Simulation summary

Crystal  Space group  System  Method  Result
HfTaVC2  C2  -  MS-B86bl  density of states within about 0.4 eV of the Fermi energy 0.350 states/eV per atom; ΔE_mix vs. Immm HfV2C2 and Immm HfTa2C2 34.10 meV atom⁻¹
HfZrAsP  R3m  -  PBEsol  density of states within about 0.4 eV of the Fermi energy 0.210 states/eV per atom
hexagonal CuS (copper(II) sulphide)  P6_3mc, #186  under biaxial strain of -1.2% in the (0001) plane  PBEsol  density of states within about 0.4 eV of the Fermi energy 0.737 states/eV per atom; E_strain 1.950 meV atom⁻¹; mean in-plane stress (negative in compression) -1.425 GPa
Sn7Ge4Si  P3m1  +2.4% biaxial strain in the (0001) plane  PBEsol+D3(BJ)  density of states within about 0.4 eV of the Fermi energy 0.136 states/eV per atom
orthorhombic PtIrSr2N2  Pmmm, #47  -  r2SCAN+SOC  density of states within about 0.4 eV of the Fermi energy 0.294 states/eV per atom
monoclinic WNb5  C2/m, #12  -  r2SCAN  density of states within about 0.4 eV of the Fermi energy 1.173 states/eV per atom; maximum zone-centre phonon frequency ω_max of the modelled cell 216.2 1/cm
Mg6Ga3Si2Ge  C2  -1.6% biaxial strain in the (001) plane  r2SCAN+SOC  density of states within about 0.4 eV of the Fermi energy 0.177 states/eV per atom; E_strain 4.706 meV atom⁻¹; mean in-plane stress (negative in compression) -2.453 GPa
Zr4CuGa  I422  -  r2SCAN  density of states within about 0.4 eV of the Fermi energy 0.989 states/eV per atom